| compound | system | method | remark | result |
|---|---|---|---|---|
| the reaction CNH* → CN* + H* on Si-terminated Mo5Si3(110) | - | RPBE//rev-vdW-DF2 | not checked against measurements | reaction energy (each species adsorbed separately) -0.45 eV |
| CH3C(N)N* → CH3CN* + N* on Co(0001) | - | rev-vdW-DF2 | not checked against measurements | reaction energy (each species adsorbed separately) -0.34 eV |
| the reaction SiCl(CH3)3* → SiCl(CH3)2* + CH3* on Ru(0001) | - | r²SCAN+rVV10//rev-vdW-DF2 | not checked against measurements | reaction energy (each species adsorbed separately) -1.21 eV |
| hydrogenated amorphous silicon nitride (SiN:H) with 20% H (modelled as Si44N62H26) | reaction Si-H + HBr → Si-Br + H2 of one molecule with one Si-H bond, at one 1.48 Å bond picked for a low transition state, with the attacked Si bonded to H at 1.48, N at 1.72, N at 1.73 and N at 1.75 Å, and the leaving H to 1 Si | rev-vdW-DF2 on r²SCAN+rVV10 geometries | the same calculation in r2SCAN+rVV10 missed its lab check on reaction energies; the glass is a bond-switching model | reaction energy (from the free gas and the empty glass, with the by-product removed to the gas, negative if favourable) -0.80 eV |
| decomposition of SiF2I* into SiF2* and I* over Ni/Si-terminated NiSi(010) (lattice constants ordered b < a < c) | - | optB88-vdW//rev-vdW-DF2 | not checked against measurements | reaction energy (each species adsorbed separately) -0.51 eV |
| amorphous HfO2 with 6.7 OH per nm² | reaction Hf(NMe2)4 → HfC8H24N4(H)* (in which the surface's O-H bond parts, with what it took from the surface in brackets; Hf(NMe2)4 = tetrakis(dimethylamido)hafnium) at a full inhibitor layer of hexamethyldisilazane (bound by SiMe3(NHSiMe3) + H* → SiC3H9* + SiC3H11N; 2.5 per nm²), less one molecule per cell,, 1.19 nm² cell | r²SCAN+rVV10 | not checked against measurements; a product has no bond to the surface, and might desorb; one patch of a glass that a learned potential made | reaction energy (from the separated reactants to the adsorbed products) -1.05 eV |
| SiCl2F2* ⟶ SiCl2F* + F* at the Si-terminated (011) facet of RhSi (MnP structure type, lattice constants b < a < c) | - | r²SCAN+rVV10//rev-vdW-DF2 | not checked against measurements | reaction energy (each species adsorbed separately) -1.15 eV |
| methyl-functionalized amorphous SiO2 (model of SiOCH) with 2.8 Si-CH3/nm² and 1.4 OH/nm² | reaction Ru(PhEt)(Et-chd) → Ru(PhEt)* + Et-chd (Ru(PhEt)(Et-chd) = (1-ethyl-1,4-cyclohexadiene)(ethylbenzene)ruthenium) at a full inhibitor layer of (dimethylamino)trimethylsilane (bound by SiMe3(NMe2) + H* → SiC3H9* + C2H7N; 0.7 per nm²), 1.45 nm² cell | r²SCAN+rVV10 | not checked against measurements; one patch of a glass that a learned potential made; the slab may have a lower form | reaction energy (from the separated reactants to the separated products) 3.24 eV |
| Si22C22O33H66 supercell representing low-k OSG (SiCOH) with one terminal methyl per Si | reaction Si-CH3 + NH3 → Si-NH2 + CH4 of one molecule with one Si-CH3 bond, at one 1.85 Å bond picked as typical, with the attacked Si bonded to 3 O and 1 C, and the leaving C to 3 H and 1 Si at angles of 110°, 111° and 112° to the bond | PBE0-D3(BJ) on r²SCAN+rVV10 geometries | the same calculation in r2SCAN+rVV10 missed its lab check on reaction energies; the glass is a bond-switching model | reaction energy (from the free gas and the empty glass, with the by-product removed to the gas, negative if favourable) -0.65 eV |
| the reaction PF2O* → PFO* + F* on Rh(211) | - | rev-vdW-DF2 | not checked against measurements | reaction energy (each species adsorbed separately) -0.03 eV |
| bare W(110) | reaction Hf(MeCp)2Me(OMe) → Hf(MeCp)2(OMe)* + Me* (Hf(MeCp)2Me(OMe) = methoxo(methyl)bis(methylcyclopentadienyl)hafnium) at a full inhibitor layer of pyridine (bound by pyridine → C5H4N* + ½ H2; 4.7 per nm²), less one molecule per cell,, 1.48 nm² cell | rev-vdW-DF2//r²SCAN+rVV10 | not checked against measurements; a product has no bond to the surface, and might desorb | reaction energy (from the separated reactants to the adsorbed products) 0.13 eV |
| CH3CHCH* -> CH3CCH* + H* on IrSi(011) with Si termination, in the b < a < c setting | - | optB88-vdW//rev-vdW-DF2 | not checked against measurements | reaction energy (each species adsorbed separately) 0.19 eV |
| Si(111) with every top Si atom bearing a single Br | etch step (*Si)2SiBr2 → the surface without it + SiBr2(g) (SiBr2 leaving; once the site has reacted with 1 HBr), 1.15 nm² cell | rev-vdW-DF2//r²SCAN+rVV10 | r2SCAN+rVV10 missed its lab check on desorption; includes the strain of a crowded layer; other bonds change too | reaction energy (to the separated products) 0.40 eV; desorption energy of the gaseous product 0.44 eV |
| the reaction SiH3F* → SiH2F* + H* on Si-terminated C49-TiSi2(021) (axes a < c < b) | - | RPBE//rev-vdW-DF2 | not checked against measurements | reaction energy (each species adsorbed separately) -0.80 eV |
| bare WC(0001), ending in W | reaction aniline → NHPh* + H* (by N-H scission), 0.88 nm² cell | r²SCAN+rVV10 | not checked against measurements | reaction energy (from the separated reactants to the adsorbed products) -3.46 eV |
| the reaction CH3C(O)CHCHCHCHCH* → CH2C(O)CHCHCHCHCH* + H* on Mo(110) | - | RPBE//rev-vdW-DF2 | not checked against measurements | reaction energy (each species adsorbed separately) -0.43 eV |